DFT results

We ran optB88-vdW//rev-vdW-DF2 on the CHC adlayer on the Si-terminated C49-TiSi2(021) surface (a < c < b) (surface cell area 1.36 nm²) (remark: not checked against measurements) and found that its mean formation energy per adsorbate (0.7 per nm², against CH4(g) and H2(g)) is 2.60 eV and its mean formation energy per adsorbate (3.7 per nm², against CH4(g) and H2(g)) is 2.62 eV.

When I adlayer on the mixed Ni/Si-terminated NiSi(111) surface (surface cell area 1.16 nm²) is calculated with r²SCAN+rVV10//rev-vdW-DF2 (remark: not checked against measurements; at best metastable in rev-vdW-DF2), the mean formation energy per adsorbate (8.6 per nm², against I2(g)) is -1.00 eV.

When surface-bound CH3C on the mixed Al/Sc-terminated (111) plane of Al3Sc (surface cell area 1.16 nm²) is calculated with rev-vdW-DF2 (remark: not checked against measurements), the mean formation energy per adsorbate (0.9 per nm², against CH4(g) and H2(g)) is 2.01 eV, the mean formation energy per adsorbate (2.6 per nm², against CH4(g) and H2(g)) is 1.95 eV, the mean formation energy per adsorbate (3.4 per nm², against CH4(g) and H2(g)) is 1.91 eV and the mean formation energy per adsorbate (6.9 per nm², against CH4(g) and H2(g)) is 1.93 eV.

When an atomic bromine overlayer on the silicon-terminated (210) face of HfSi (unit cell with b < c < a) (surface cell area 1.07 nm²) is calculated with optB88-vdW//rev-vdW-DF2 (remark: not checked against measurements; at best metastable in rev-vdW-DF2; may be far too high, as forms that rebuild the surface were set aside), the mean formation energy per adsorbate (11.2 per nm², against Br2(g)) is -1.25 eV.

We ran optB88-vdW//rev-vdW-DF2 on CHC on Ru(0001) (surface cell area 1.02 nm²) (remark: at best metastable in rev-vdW-DF2; a forced packing, past saturation) and found that its mean formation energy per adsorbate (10.8 per nm², against CH4(g) and H2(g)) is 3.50 eV.

We ran RPBE//rev-vdW-DF2 on surface-bound CN on the mixed Al/Co-terminated (110) plane of CoAl (surface cell area 0.91 nm²) (remark: not checked against measurements) and found that its mean formation energy per adsorbate (1.1 per nm², against CH4(g), NH3(g) and H2(g)) is 2.22 eV, its mean formation energy per adsorbate (2.2 per nm², against CH4(g), NH3(g) and H2(g)) is 2.21 eV, its mean formation energy per adsorbate (3.3 per nm², against CH4(g), NH3(g) and H2(g)) is 2.22 eV, its mean formation energy per adsorbate (4.4 per nm², against CH4(g), NH3(g) and H2(g)) is 2.20 eV, its mean formation energy per adsorbate (5.5 per nm², against CH4(g), NH3(g) and H2(g)) is 2.43 eV and its mean formation energy per adsorbate (6.6 per nm², against CH4(g), NH3(g) and H2(g)) is 2.58 eV.

When surface-bound OH on the mixed Al/Ir-terminated (110) plane of IrAl (surface cell area 1.02 nm²) is calculated with rev-vdW-DF2 (remark: not checked against measurements; the surface itself rearranges), the mean formation energy per adsorbate (11.7 per nm², against H2O(g) and H2(g)) is -0.66 eV, the mean formation energy per adsorbate (13.7 per nm², against H2O(g) and H2(g)) is -0.63 eV and the mean formation energy per adsorbate (15.6 per nm², against H2O(g) and H2(g)) is -0.57 eV.

When the (112) facet of tetragonal WSi2, Si-terminated, with adsorbed CH3O (surface cell area 1.24 nm²) is calculated with r²SCAN+rVV10//rev-vdW-DF2 (remark: not checked against measurements; the surface itself rearranges; may be far too high, as forms that rebuild the surface were set aside), the mean formation energy per adsorbate (11.3 per nm², against CH4(g), H2O(g) and H2(g)) is 0.40 eV.